First-principles data

Q: What does r²SCAN give for Ca3Au8In [R3m]?
A: The volume is 20.9 Å³/atom.

Task: estimate the r²SCAN result for Zr4CoSi [I422].
Answer: volume 19.0 Å³/atom